Computed values

the reaction Si2H6* → 2 SiH3* on Co/Si-terminated CoSi(100) precovered with 3.4 CO per nm², 1.17 nm² cell | harmonic transition-state theory on optB88-vdW//rev-vdW-DF2 (remark: the same calculation in rev-vdW-DF2 missed its lab check on clean surfaces' barriers; it may split as it lands) | log10 of the forward rate constant in s⁻¹ at 200 °C 6.2 | log10 of the forward rate constant in s⁻¹ at 300 °C 7.3 | log10 of the forward rate constant in s⁻¹ at 400 °C 8.0
Me-amd_ads → CH3NC(CH3)NCH2_ads + H_ads on Al/Ru-terminated RuAl(110), Me-amd: N,N'-dimethylacetamidinate | harmonic transition-state theory on RPBE//rev-vdW-DF2 | log10 of the forward rate constant in s⁻¹ at 200 °C 5.4 | log10 of the forward rate constant in s⁻¹ at 300 °C 6.7 | log10 of the forward rate constant in s⁻¹ at 400 °C 7.5 | log10 of the reverse rate constant in s⁻¹ at 300 °C, per site at unit coverages 4.4
Ir(hfac)(CO)2* → Ir(hfac)(CO)* + CO* on Ir(211) + 2.2 B/nm², 1.82 nm² cell, hfac: hexafluoroacetylacetonate | harmonic transition-state theory on r2SCAN+rVV10//rev-vdW-DF2 (remark: the same calculation in rev-vdW-DF2 missed its lab check on clean surfaces' barriers; may be too fast, as any rise to the separated fragments isn't counted) | log10 of the forward rate constant in s⁻¹ at 200 °C 11.5 | log10 of the forward rate constant in s⁻¹ at 300 °C 11.7 | log10 of the forward rate constant in s⁻¹ at 400 °C 11.9 | reactive sticking coefficient at 300 °C (log10) 0.0
the reaction CF2C(O)CC(CF3)O* → CF3C(O)CC(CF)O* + F* on Rh(100) | harmonic transition-state theory on optB88-vdW//rev-vdW-DF2 (remark: the same calculation in rev-vdW-DF2 missed its lab check on barriers) | log10 of the forward rate constant in s⁻¹ at 200 °C 8.8 | log10 of the forward rate constant in s⁻¹ at 300 °C 9.6 | log10 of the forward rate constant in s⁻¹ at 400 °C 10.2 | log10 of the reverse rate constant in s⁻¹ at 300 °C, per site at unit coverages 2.2